First-principles data

We ran r2SCAN+rVV10 on RbCaSb (P4/nmm) and found that its calculated band gap is 2.07 eV.
We ran HSE06 hybrid DFT on BiSbCl₄ (P2₁) and found that its calculated band gap is 2.10 eV.
We ran r2SCAN meta-GGA on TcRhSi₂ (Fm3̄m) and found that its cell volume per atom is 12.7 Å3/atom.
When Tl2TiS3 (Cmcm) is calculated with r2SCAN+rVV10, the net magnetization is 0.00 μ_B/atom.